formula & system & method & remark & result \\
\hline
MoOCl₄* → MoCl₄* + O* on Mo(110) precovered with 5.3 NH/nm² & periodic surface cell of 1.12 square nanometres & harmonic transition-state theory on optB88-vdW//rev-vdW-DF2 & the same calculation in rev-vdW-DF2 missed its lab check on clean surfaces' barriers; the layer rearranges into a higher form than its reference, and a lower one may exist; a pose with a barely broken bond is lower; an adsorbed state may be short-lived; it may split as it lands; may be too fast, as any rise to the separated fragments isn't counted & log10 of the forward rate constant in s⁻¹ (200 °C) 10.8; log10 of the forward rate constant in s⁻¹ (300 °C) 11.1; log10 of the forward rate constant in s⁻¹ (400 °C) 11.3 \\
the aqueous oxidation of the Si-Sn bond of Si(OH)3-SnH3 (a cluster model of SiGeSn) by H2O2 & 3 further explicit waters, etchant at 1 mol/L, multistep oxidation & ωB97M-V/SMD//B3LYP-D4 & this method missed its lab check & electronic energy of the reactant complex relative to the separated reactants -42.9 kJ/mol; electronic energy of the first intermediate relative to the separated reactants (adduct) -9.0 kJ/mol; electronic energy of the second transition state relative to the separated reactants (Si-Sn breaks and H transfer) 9.1 kJ/mol; electronic energy of the second intermediate relative to the separated reactants (with the bond broken and a new group on the center) -20.8 kJ/mol; electronic energy of the third transition state relative to the separated reactants (Sn-O forms, O-O breaks and H transfer) 12.3 kJ/mol; electronic energy of the product complex relative to the separated reactants -522.0 kJ/mol \\